Simulation summary

GaPSe<sub>3</sub>Te (space group P1), Si<sub>Ga</sub>, 1 in 6 by PBEsol+D3 (remark: doubtful: it includes the strain energy of another functional's geometry) => substitutional energy 1.13 eV
InAl<sub>3</sub>As<sub>3</sub>Sb(010) (space group Cm), 6.3 Å film by DFT (r2SCAN) => IP 5.43 eV
As4S3O (space group P1) by HSE06+D3(BJ) => mean atomic volume 20.8 Å³/atom
Pd<sub>5</sub>HgAs (space group P4/mmm), neutral Hg<sub>i</sub>, 28-atom cell by hybrid DFT (HSE06) => DOS within ~0.4 eV of E<sub>F</sub> 0.219 states/eV per atom
Zr<sub>4</sub>CN<sub>3</sub> (space group P4/mmm), S<sub>C</sub>, 1 in 4 by DFT (r2SCAN) => lattice parameter a 3.291 Å, c 9.320 Å, average distance from the dopant site to its 6 nearest neighbors 2.477 Å, atomic volume change ΔΩ/Ω<sub>0</sub> 2.488 %
HfZr<sub>2</sub>TiO<sub>8</sub> (space group C2/m) by r2SCAN+D3(BJ)-ATM => theoretical largest spacing between adjacent energy levels near the Fermi level 2.910 eV, theoretical gap between the highest occupied and lowest unoccupied levels 2.910 eV
MgSnF6 (space group R-3), (11-20) surface, 13.3 Å film by OFR2 => IP 9.30 eV
YFe<sub>4</sub>Ge<sub>2</sub>, film, in (100) orientation,, about 7 Å thick, with Si for the outermost Ge by DFT (r2SCAN) => theoretical electronic band gap 0.00 eV
Ti<sub>3</sub>Fe<sub>2</sub>Ru<sub>4</sub>Si<sub>3</sub> (space group Imm2) by vdW-DF2 => mean atomic volume 13.6 Å³/atom
TaP (space group I4<sub>1</sub>md), neutral Ta<sub>i</sub>, 36-atom cell, Ta-rich by DFT-PBEsol => formation energy E<sub>f</sub> 6.45 eV
Y<sub>2</sub>PdGa(110) (space group Fm-3m), 7.4 Å film by DFT (r2SCAN) => DOS within ~0.2 eV of E<sub>F</sub> 0.701 states/eV per atom
RuCoNi<sub>2</sub>(10-10) (space group R-3m), 5.9 Å film by DFT (r2SCAN) (remark: doubtful: it includes the strain energy of another functional's geometry) => surface energy 2.47 J/m2
MnPt<sub>3</sub>Cu(010) (space group Cmcm), 9.2 Å film by DFT-PBEsol (remark: not the ground state) => theoretical electronic band gap 0.00 eV
tetragonal double perovskite Cs<sub>2</sub>AgAuCl<sub>6</sub>(100), 7.2 Å film by DFT (LDA) => electron affinity χ 5.07 eV
TlSnCl<sub>3</sub> (space group R3c), Se<sub>Cl</sub>, 1 in 18 by hybrid DFT (HSE06) (remark: doubtful: it includes the strain energy of another functional's geometry) => substitutional energy 2.22 eV
La<sub>3</sub>ZnIn<sub>2</sub> (space group P4/mmm) by WC => frequency of the lowest Γ-point optical mode (negative values denote imaginary frequencies) 58.05 cm-1
W<sub>3</sub>Cr (space group Fm-3m), Ni<sub>Cr</sub>, 1 in 8 by rMS-RPBEl => DOS within ~0.4 eV of E<sub>F</sub> 0.579 states/eV per atom
ZrTaC2 (space group Pmmn) by DFT-PBEsol => formation enthalpy -0.84 eV per atom
ScGa2InO6 (space group C2/c) by DFT (r2SCAN) => theoretical electronic band gap 3.01 eV
In2GaAlP4 (space group P-4m2), Sn substituting for In, 25% Sn by DFT (LDA) => theoretical largest spacing between adjacent energy levels near the Fermi level 1.067 eV, theoretical gap between the highest occupied and lowest unoccupied levels 0.000 eV; vs expt.: undoped Al0.25Ga0.25In0.5P (alloy, F-43m): band gap 2.25 eV (disordered alloy, at direct-indirect crossover composition)
HgZn<sub>7</sub>S<sub>8</sub> (space group Cm), neutral Cu<sub>i</sub>, 32-atom cell by hybrid DFT (HSE06) => theoretical largest spacing between adjacent energy levels near the Fermi level 1.598 eV, theoretical gap between the highest occupied and lowest unoccupied levels 0.000 eV
CsCl-type CoSi (space group Pm-3m), Cu substituting for Si, 1 in 16 by DFT-PBEsol => lattice parameter a 2.752 Å, average distance from the dopant site to its 8 nearest neighbors 2.488 Å, atomic volume change ΔΩ/Ω<sub>0</sub> 0.007 %
Na<sub>2</sub>Sb<sub>2</sub>SeS<sub>3</sub> (space group Pm) by LAK (remark: doubtful: it includes the strain energy of another functional's geometry) => enthalpy of mixing ΔH<sub>mix</sub> from the R-3m end members NaSbSe<sub>2</sub> and NaSbS<sub>2</sub> -17.59 meV atom⁻¹
MnFe<sub>2</sub>Co (space group P-6m2) by SevenNet-l3i5 (machine-learned potential) => bulk modulus 102 GPa